bismuth arsenate (BiAsO4) (space group #88) by r²SCAN -> ρ 7.60 g/cm³, signed distance to the hull of all other phases (positive above) -136 meV/atom, cohesive energy 4.18 eV/atom [expt.: density = 7.64 g/cm³ (tetrarooseveltite, scheelite type, from X-ray cell)]
AlMoTi4 (space group #65) by r²SCAN -> ρ 5.34 g/cm³, cohesive energy 4.86 eV/atom, electronic DOS g(E_F) 0.812 per eV per atom
Mg2NSn (space group #194) by r²SCAN -> ρ 4.46 g/cm³, signed distance to the hull of all other phases (positive above) 58 meV/atom, cohesive energy 3.43 eV/atom, electronic DOS g(E_F) 0.24 per eV per atom
B4MgTi (space group #191) by r²SCAN -> ρ 3.52 g/cm³, cohesive energy 5.82 eV/atom, electronic DOS g(E_F) 0.13 per eV per atom
BeCaO6Ti2 (space group #26) by r²SCAN -> ρ 3.89 g/cm³, signed distance to the hull of all other phases (positive above) 123 meV/atom, cohesive energy 6.43 eV/atom
β-MgPd3 (space group Pm-3m) by r²SCAN -> ρ 9.39 g/cm³, signed distance to the hull of all other phases (positive above) 8 meV/atom, cohesive energy 3.96 eV/atom, electronic DOS g(E_F) 0.92 per eV per atom
copper(I) telluride (Cu2Te) (space group #194) by r²SCAN -> ρ 7.99 g/cm³, signed distance to the hull of all other phases (positive above) 266 meV/atom, cohesive energy 3.16 eV/atom, electronic DOS g(E_F) 0.54 per eV per atom [expt.: Cu2Te (hexagonal, P6/mmm): density = 7.41 g/cm³ (calculated (X-ray) density); Cu2Te (phase not stated): cohesive energy = 3.18 eV per atom (heats of formation)]
Mo3Sb2Te3 (space group #12) by r2SCAN+rVV10 -> ρ 6.81 g/cm³, signed distance to the hull of all other phases (positive above) 79 meV/atom, cohesive energy 4.03 eV/atom
AgCuO2 (space group #88) by r2SCAN+U -> ρ 7.26 g/cm³, signed distance to the hull of all other phases (positive above) 53 meV/atom
BaGeSn (space group #14) by r²SCAN -> ρ 5.37 g/cm³, signed distance to the hull of all other phases (positive above) 42 meV/atom, cohesive energy 3.66 eV/atom
lutetium pyrosilicate (Lu2Si2O7) (space group #92) by r²SCAN -> ρ 6.70 g/cm³, signed distance to the hull of all other phases (positive above) 9 meV/atom, cohesive energy 6.92 eV/atom [expt.: Lu2Si2O7 (thortveitite type, monoclinic, C2/m): density = 6.23 g/cm³]
Ba4Br6Fe4Hf2O16PbSr4 (space group #115) by r2SCAN+U -> ρ 5.83 g/cm³, signed distance to the hull of all other phases (positive above) 44 meV/atom
AgAuGe2Te6Tl2 (space group #15) by r²SCAN -> ρ 6.70 g/cm³, signed distance to the hull of all other phases (positive above) 5 meV/atom, cohesive energy 2.83 eV/atom
Bi2Hf5Ir (space group #140) by r²SCAN -> ρ 14.38 g/cm³, signed distance to the hull of all other phases (positive above) 45 meV/atom, cohesive energy 5.89 eV/atom, electronic DOS g(E_F) 0.93 per eV per atom
LaO24Sr7Ta6V2 (space group #146) by r²SCAN -> ρ 7.49 g/cm³, signed distance to the hull of all other phases (positive above) 33 meV/atom, electronic DOS g(E_F) 0.07 per eV per atom
B4Mn3Ti (space group #6) by r²SCAN -> ρ 5.85 g/cm³, signed distance to the hull of all other phases (positive above) 128 meV/atom, cohesive energy 5.42 eV/atom, electronic DOS g(E_F) 0.44 per eV per atom
LaSi5Sr2 (space group #63) by r2SCAN+rVV10 -> ρ 4.06 g/cm³, signed distance to the hull of all other phases (positive above) 75 meV/atom, cohesive energy 4.54 eV/atom, electronic DOS g(E_F) 0.54 per eV per atom
AgAlTe4Zn2 (space group #121) by r2SCAN+rVV10 -> ρ 5.52 g/cm³, signed distance to the hull of all other phases (positive above) 5 meV/atom, cohesive energy 3.00 eV/atom
As2Ir2Sr (space group #129) by r²SCAN -> ρ 11.01 g/cm³, signed distance to the hull of all other phases (positive above) 61 meV/atom, cohesive energy 5.02 eV/atom, electronic DOS g(E_F) 0.35 per eV per atom
BaSbO3 (space group R-3) by r2SCAN+rVV10 -> ρ 6.73 g/cm³, signed distance to the hull of all other phases (positive above) 37 meV/atom, cohesive energy 4.96 eV/atom
Bi3P3S8W4 (space group #143) by r2SCAN+rVV10 -> ρ 6.87 g/cm³, signed distance to the hull of all other phases (positive above) 116 meV/atom, cohesive energy 4.75 eV/atom
Ba2In2BrF3 (space group Cmcm) by r²SCAN -> ρ 5.06 g/cm³, signed distance to the hull of all other phases (positive above) 71 meV/atom, cohesive energy 4.39 eV/atom, electronic DOS g(E_F) 0.14 per eV per atom
Ba2N4Th3 (space group #164) by r²SCAN -> ρ 8.58 g/cm³, signed distance to the hull of all other phases (positive above) 72 meV/atom, cohesive energy 5.92 eV/atom, electronic DOS g(E_F) 0.53 per eV per atom
rhombohedral perovskite potassium niobate by r²SCAN -> ρ 4.60 g/cm³, signed distance to the hull of all other phases (positive above) -65 meV/atom, cohesive energy 5.92 eV/atom [expt.: KNbO3 (Amm2): density = 4.59 g/cm³ (298 K)]
tetraberyllium boride (Be4B) (space group #87) by r²SCAN -> ρ 2.08 g/cm³, signed distance to the hull of all other phases (positive above) 351 meV/atom, cohesive energy 3.95 eV/atom, electronic DOS g(E_F) 0.23 per eV per atom [expt.: Be4B (tetragonal, P4/nmm): density = 1.94 g/cm³ (theoretical density)]
ScTc2 (space group #139) by r²SCAN -> ρ 8.32 g/cm³, signed distance to the hull of all other phases (positive above) 82 meV/atom, cohesive energy 5.76 eV/atom, electronic DOS g(E_F) 0.50 per eV per atom
BiRa8Sn3 (space group #221) by r²SCAN -> ρ 6.08 g/cm³, signed distance to the hull of all other phases (positive above) 33 meV/atom, cohesive energy 2.64 eV/atom, electronic DOS g(E_F) 0.37 per eV per atom
Ni4SiB (space group P4/nbm) by r²SCAN -> ρ 7.76 g/cm³, signed distance to the hull of all other phases (positive above) 106 meV/atom, cohesive energy 5.23 eV/atom, electronic DOS g(E_F) 0.49 per eV per atom
LiAl2C2 (space group P-3m1) by GGA-PBEsol -> ρ 2.60 g/cm³, signed distance to the hull of all other phases (positive above) 256 meV/atom, electronic DOS g(E_F) 0.52 per eV per atom
α-strontium cyanamide (space group #62) by r²SCAN -> ρ 3.18 g/cm³, signed distance to the hull of all other phases (positive above) -416 meV/atom, cohesive energy 5.73 eV/atom
BeGa2S4 (space group I-4) by r2SCAN+rVV10 -> ρ 3.47 g/cm³, signed distance to the hull of all other phases (positive above) 5 meV/atom, cohesive energy 4.13 eV/atom
Ta2Nb2C3S2 (space group P-3m1) by r2SCAN+D4 -> ρ 8.73 g/cm³, signed distance to the hull of all other phases (positive above) 21 meV/atom, electronic DOS g(E_F) 0.14 per eV per atom